First-principles data

AgPt<sub>3</sub>PdSr in R3m, #160 | r2SCAN | N(E) within ~0.4 eV of E<sub>F</sub> 0.540 states/eV per atom | max. Γ phonon freq. (computed cell) 237.1 1/cm | SrPd<sub>4</sub>Ag–SrPt<sub>4</sub>Ag mixing energy (F-43m endmembers as reference) -4.373 meV atom⁻¹
InZnY<sub>10</sub> in I4/mmm, #139 | r²SCAN+rVV10 | N(E) within ~0.4 eV of E<sub>F</sub> 1.327 states/eV per atom | Y<sub>5</sub>Zn–Y<sub>5</sub>In mixing energy (P4/mmm endmembers as reference) 9.863 meV atom⁻¹
In<sub>2</sub>ZnTi<sub>3</sub> in P4/mmm, #123 | r²SCAN+SOC | N(E) within ~0.4 eV of E<sub>F</sub> 0.857 states/eV per atom
Ni<sub>2</sub>CoFe<sub>6</sub>Si<sub>3</sub> in Imm2, #44 | r2SCAN | N(E) within ~0.4 eV of E<sub>F</sub> 0.369 states/eV per atom | spin polarisation near the Fermi level -3.63 % | max. Γ phonon freq. (computed cell) 349.9 1/cm | maximum local spin moment 2.950 μB | Fe<sub>2</sub>CoSi–Fe<sub>2</sub>NiSi mixing energy (F-43m endmembers as reference) -14.22 meV atom⁻¹
ordered Hf<sub>0.5</sub>Zr<sub>0.5</sub>Pd<sub>2</sub> in Cmmm, #65 | r2SCAN | N(E) within ~0.4 eV of E<sub>F</sub> 0.513 states/eV per atom | max. Γ phonon freq. (computed cell) 195.4 1/cm | HfPd<sub>2</sub>–ZrPd<sub>2</sub> mixing energy (I4/mmm endmembers as reference) 0.338 meV atom⁻¹
In<sub>7</sub>N<sub>3</sub>Sb<sub>4</sub> in R3, #146, at a pressure of 4 GPa | PBEsol | N(E) within ~0.4 eV of E<sub>F</sub> 0.198 states/eV per atom
AlAgSc in Amm2, #38 | r2SCAN | N(E) within ~0.4 eV of E<sub>F</sub> 0.636 states/eV per atom | max. Γ phonon freq. (computed cell) 305.8 1/cm
Cu<sub>2</sub>ZrSiGe in Cmcm, #63 | LDA | N(E) within ~0.4 eV of E<sub>F</sub> 0.270 states/eV per atom | ZrCu<sub>2</sub>Si<sub>2</sub>–ZrCu<sub>2</sub>Ge<sub>2</sub> mixing energy (I4/mmm endmembers as reference) 5.669 meV atom⁻¹
MnNb<sub>5</sub> in P4/mmm, #123 | r²SCAN+rVV10 | N(E) within ~0.4 eV of E<sub>F</sub> 0.938 states/eV per atom
Ga<sub>2</sub>AuPt<sub>3</sub>Mg<sub>4</sub> in C2, #5 | PBEsol | N(E) within ~0.4 eV of E<sub>F</sub> 0.314 states/eV per atom
Pt9Al2Sn in P-3m1 | HSE06 | N(E) within ~0.4 eV of E<sub>F</sub> 0.437 states/eV per atom | Voigt–Reuss–Hill shear modulus 87.83 GPa | VRH Young's modulus 235.0 GPa | elastic modulus C<sub>11</sub> 364.9 GPa | elastic modulus C<sub>12</sub> 183.4 GPa | elastic modulus C<sub>13</sub> 177.7 GPa
Ba<sub>4</sub>Zn<sub>4</sub>SiGePb<sub>2</sub> in Imm2, #44 | AM05 | N(E) within ~0.4 eV of E<sub>F</sub> 0.413 states/eV per atom